Computed values

A surface O atom (bonded to 2 Hf, and to Mo of the adsorbate; accepting an H bond from O; 0.3 Å below the adsorbate-free surface's top heavy atom) beside the adsorbed product of the step N-H* + MoO2Cl2 → N-MoO2Cl* + HCl on aminated m-HfO<sub>2</sub>(001) surface with bridging NH<sub>2</sub> and bridging OH coverages of 3.8 and 3.8 nm⁻², respectively (θ = 0.95 nm⁻²) was studied in r2SCAN+rVV10 (remark: the surface is metastable, as it has a lower form; the product may have lower forms), where its shortest bond length O-Hf equals 2.06 Å, its longest bond length O-Hf equals 2.09 Å, its bond length O-Mo (to the adsorbate) equals 2.12 Å and its hydrogen-bond length from H to its acceptor (accepted from O) equals 1.85 Å.
Within r2SCAN on HSE06 geometries, the In<sub>Sn</sub> defect in rutile SnO<sub>2</sub> [P4<sub>2</sub>/mnm] (charge +1, spin 1, about C2v symmetry, nucleus: Sn with 6 O at 2.01 to 2.18 Å, 2.18 Å from the atom with the most spin, mean of 2 alike) is found to have a net spin on the atom (in its Voronoi cell) of -0.007 electrons.
Ti diffusion in fcc Rh along the Σ3 (112) symmetric tilt grain boundary with tilt axis [1-10] was studied in RPBE (remark: the same calculation in r2SCAN missed its lab check), where its segregation energy from its most stable site in bulk Rh (negative if bound) equals -0.08 eV.
Within HSE06 ΔSCF on r2SCAN geometries, an O atom (neighbours In at 2.17 Å (which has 6 O), In at 2.17 Å (6 O), In at 2.24 Å (6 O), In at 2.30 Å (5 O); 2.86 Å from the defect) at an O vacancy with one H 2.1 Å away (charge -1; as H on metal; the missing O was bonded to 3 In; the metals nearest to the vacant site are In at 1.7 Å, In at 1.8 Å, In at 2.2 Å, In at 3.6 Å and In at 3.9 Å) in amorphous In-Zn-O with In:Zn = 5:1 (remark: not checked against measurements; a learned potential made the glass; the structure isn't a minimum in HSE06; metals trap two of the electrons, and in HSE06 such forms are almost never as stable as charge +1; without the cell's charged background, about 0.2 eV higher per unit of positive charge) is found to have a core-level O 1s binding-energy shift (relative to its element's mean in the defect-free film) of -0.18 eV.
Within ωB97M-V//r2SCAN+rVV10, SiHCl<sub>3</sub> on the clean wurtzite ZnO(10-10) surface (coverage 0.75 per nm², reacted: split into SiHCl2 (on O and Zn) and Cl (on Zn), 1 Si-Cl bond opened) (remark: not checked against measurements; other products may be lower) is found to have a reactive adsorption energy from the gas (negative if exothermic) of -2.94 eV.
Within HSE06 on r2SCAN geometries, an O atom (bonded to 3 In and 2 Zn; to 3 In and 1 Zn without the defect; 3.66 Å from the defect) at interstitial H (charge +1; as a hydroxyl; nearest metals Zn at 2.5 Å, Zn at 2.5 Å, Zn at 2.5 Å, In at 2.7 Å and In at 2.8 Å) in amorphous In-Zn-O with In:Zn = 1:1 (remark: such values missed their lab check; a learned potential made the glass; includes a lasting rearrangement of the glass) is found to have a quadrupole coupling C_Q of ¹⁷O of 2.65 MHz.
Within DFT (r2SCAN), an O atom (bonded to 1 In, 1 Ga and 1 Zn at 1.85 to 2.17 Å) in amorphous mixed oxide of indium, gallium and zinc in the atomic proportions 4:1:1 (defect-free, melt-quenched sample 6) (remark: such values missed their lab check; a learned potential made the glass) is found to have a quadrupole coupling C_Q of ¹⁷O of 2.60 MHz and a field-gradient asymmetry η of 0.68.
subsurface oxygen occupying an interstitial position in Si-terminated Mo<sub>3</sub>Si(110) (weakest-bound O at 10.3 atoms/nm² (7/cell), most stable subsurface site at depth ≤ 2.15 Å, others still adsorbed) was studied in BEEF-vdW on rescaled rev-vdW-DF2 geometries (remark: the same calculation in rev-vdW-DF2 missed its lab check on pure metals; metastable, as a structure with another adatom moved lies over 1 eV lower), where its energy relative to O on the surface equals 2.09 eV.